Simulation summary

Within r2SCAN+rVV10, orthorhombic ScAlN2(010) [wurtzite (10-10)] covered by cubic CaO(100) is found to have a work per unit area to separate the interface into two free surfaces of 1.35 J m-2, a shortest interatomic distance across the interface of 2.19 Å and an interfacial dipole shift of -0.929 eV.
Within r²SCAN, the interface between PtGe and Ge(111) is found to have an energy per unit interface area of 0.686 J m-2.
F-43m BN(110) on Cmc21 Ge2ON2(110) was studied in r2SCAN+rVV10, where its work per unit area to separate the interface into two free surfaces equals 0.662 J m-2, its shortest interatomic distance across the interface equals 1.45 Å and its interfacial dipole shift equals 0.110 eV.
Fm-3m Ag(100) on I4/mmm Sr3Ti2O7(001) was studied in r2SCAN+rVV10 (remark: this method failed a lab check: work of separation), where its work per unit area to separate the interface into two free surfaces equals 0.692 J m-2.
orthorhombic Au2O3(010) covered by hexagonal AuSn(0001), fit 2 was studied in r2SCAN+rVV10, where its shortest interatomic distance across the interface equals 2.08 Å and its interfacial dipole shift equals -1.92 eV.
Within r2SCAN+rVV10 with HSE06 band edges, rhombohedral RbTbSe2(11-20) on top of InSe(0001) (P63/mmc), fit 2 (remark: 4f levels left out) is found to have a valence band offset (RbTbSe2 relative to InSe) of 0.525 eV and a conduction band offset (RbTbSe2 relative to InSe) of 1.94 eV.
the junction between InxGa1−xSb (x = 0.3125) and In0.375Al0.5Ga0.125Sb, pseudomorphic on Al0.625Ga0.375Sb(001) was studied in HSE06 + SOC, where its conduction band offset (In0.375Al0.5Ga0.125Sb relative to In0.3125Ga0.6875Sb) equals 0.546 eV, its valence band offset (In0.3125Ga0.6875Sb relative to In0.375Al0.5Ga0.125Sb) equals 0.205 eV, its calculated bandgap of In0.3125Ga0.6875Sb equals 0.334 eV and its calculated bandgap of In0.375Al0.5Ga0.125Sb equals 1.09 eV.
Within r2SCAN+rVV10 with HSE06 band edges, Cmcm MgTi2O5(110) on P21/c TaON(100) is found to have a valence band offset (MgTi2O5 relative to TaON) of -1.30 eV and a conduction band offset (MgTi2O5 relative to TaON) of 0.0696 eV.
monoclinic Be2 P3 Sb1 Sn2 in C2 was studied in HSE06 with spin-orbit coupling where it matters, over all directions, where its CBM effective mass equals 0.41 m_0.
cubic InSb(100) covered by tetragonal Ba2ZrO4(001) was studied in r2SCAN+rVV10, where its work per unit area to separate the interface into two free surfaces equals 0.644 J m-2, its shortest interatomic distance across the interface equals 2.16 Å and its interfacial dipole shift equals -2.54 eV.
Within r2SCAN+rVV10, cubic AlAs(110) covered by tetragonal PrOI(001) is found to have a work per unit area to separate the interface into two free surfaces of 0.168 J m-2, a shortest interatomic distance across the interface of 3.80 Å and an interfacial dipole shift of -0.0777 eV.
cubic AlP(110) covered by fcc Al(110) was studied in r2SCAN+rVV10, where its shortest interatomic distance across the interface equals 2.34 Å and its interfacial dipole shift equals -0.430 eV.
Within r2SCAN+rVV10 with HSE06 band edges, a film of monoclinic NbAs2(10-1) on tetragonal Ba3TiS5(001) (remark: this method failed a lab check: a barrier's change between two metals on one substrate) is found to have an n-type Schottky barrier of 0.850 eV and a p-type Schottky barrier of 1.35 eV.
Within a dielectric-dependent hybrid + SOC, K0.5Ag0.5SbO3/KNbO3 on AgNbO3(001) (remark: this method failed a lab check: barrier for electrons) is found to have a conduction band offset (KNbO3 relative to K0.5Ag0.5SbO3) of 1.39 eV.
a film of Heusler Co2MnGe(100) on tetragonal InGaP2(001) [zincblende (100)], fit 3 was studied in r2SCAN+rVV10 with HSE06 band edges (remark: this method failed a lab check: a barrier's change between two metals on one substrate), where its n-type Schottky barrier equals 0.992 eV and its p-type Schottky barrier equals 0.788 eV.
Within r2SCAN+rVV10, hexagonal TaB2(0001) covered by monoclinic NbSb2(10-1), fit 3 is found to have a work per unit area to separate the interface into two free surfaces of 2.54 J m-2, a shortest interatomic distance across the interface of 2.63 Å and a work function of NbSb2 minus that of TaB2 of -0.0644 eV.
In0.25Ga0.75As0.8125P0.1875/GaAs on GaAs(001) was studied in HSE06 + SOC, where its conduction band offset (GaAs relative to In0.25Ga0.75As0.8125P0.1875) equals 0.132 eV, its valence band offset (In0.25Ga0.75As0.8125P0.1875 relative to GaAs) equals 0.00669 eV, its calculated bandgap of In0.25Ga0.75As0.8125P0.1875 equals 1.17 eV and its calculated bandgap of GaAs equals 1.30 eV.
tetragonal CdAs2(110) covered by rhombohedral Zr3O(0001) was studied in r2SCAN+rVV10, where its shortest interatomic distance across the interface equals 2.57 Å and its interfacial dipole shift equals -0.187 eV.
Within r2SCAN+rVV10 with HSE06 band edges, tetragonal Cu2CdSnS4(001) on top of cubic BaSnO3(100) is found to have a valence band offset (Cu2CdSnS4 relative to BaSnO3) of 0.959 eV and a conduction band offset (Cu2CdSnS4 relative to BaSnO3) of -0.555 eV.
a film of hexagonal Hf2S(0001) on corundum-type Mg4Nb2O9(0001) was studied in r2SCAN+rVV10 with HSE06 band edges (remark: this method failed a lab check: a barrier's change between two metals on one substrate), where its n-type Schottky barrier equals 0.815 eV and its p-type Schottky barrier equals 4.43 eV.
Within r2SCAN+rVV10, Immm Sr2PdO3(001) on P63/mmc MoTe2(0001) is found to have a work per unit area to separate the interface into two free surfaces of 0.420 J m-2, a shortest interatomic distance across the interface of 3.32 Å and an interfacial dipole shift of -1.00 eV.
cubic TiN(100) covered by hexagonal Ti2AlC(0001) was studied in r2SCAN+rVV10, where its work per unit area to separate the interface into two free surfaces equals 3.05 J m-2, its shortest interatomic distance across the interface equals 2.12 Å and its work function of Ti2AlC minus that of TiN equals 1.96 eV.
Within r2SCAN+rVV10 with HSE06 band edges, Fm-3m SnTe(110) on Pnma SrTa2O6(001) is found to have a valence band offset (SnTe relative to SrTa2O6) of 4.28 eV and a conduction band offset (SnTe relative to SrTa2O6) of -0.273 eV.
Within r2SCAN+rVV10, Fm-3m Pb(100) on Pca21 HfO2(100) (remark: this method failed a lab check: work of separation) is found to have a work per unit area to separate the interface into two free surfaces of 0.485 J m-2.